DD-r²SCANH gives orthorhombic BaSr2CaO4 (space group Cmmm, #65) a calculated band gap Eg of 5.40 eV.

rSCAN gives InGa3Sb2 (space group P-3m1) a cell volume per atom of 24.0 Å³/atom.

r2SCAN gives orthorhombic CsBi2F7 (space group Cmmm, #65) (-0.75% uniaxial strain along [001]) (remark: without LO-TO splitting) a top zone-centre optical mode of 449 1/cm.

optB88-vdW predicts that monoclinic WMo2S2Se4 (space group Cm, #8) (-1.2% uniaxial strain along [010]) has a cell volume per atom of 20.2 Å³/atom.

r2SCAN gives monoclinic Ag3NbS2Te2 (space group C2, #5) a wavenumber of the lowest-lying optical phonon at the Brillouin zone centre (negative if imaginary) of 24.01 1/cm.

HISS predicts that monoclinic BaAgBiS3 (space group P21/m, #11) has a cell volume per atom of 26.2 Å³/atom.

r²SCAN+D3(BJ)-ATM predicts that tetragonal AgCuIn2Te4 (space group I-42m, #121) has a cell volume per atom of 31.7 Å³/atom.

mTASK predicts that trigonal SrBaPCl (space group P3m1, #156) (remark: doubtful) has a direction-averaged hole mass mh (harmonic mean) of 3.094 m₀.